Simulation summary

C8H26Al2N4 in P-1 (under 1.5 GPa) was studied in GLLB-SC (remark: doubtful), where its harmonic mean of the directional hole effective masses equals 3.252 mₑ.
Within GFN1-xTB (tight binding), N2Si in Pa-3 (+2.4% [001] uniaxial strain, lateral dimensions fixed) (remark: doubtful) is found to have a harmonic mean of the directional hole effective masses of 1.205 mₑ.
Within GGA-PBEsol, Br3MnTl in Pm-3m (in the TlMnCl3 lattice) is found to have a harmonic mean of the directional hole effective masses of 0.551 mₑ and a largest single-site spin moment (m_max) of 4.010 μ_B.
Within rVV10, C4H6N2O4 in P-1 (under 2 GPa) (remark: doubtful) is found to have a harmonic mean of the directional hole effective masses of 3.083 mₑ.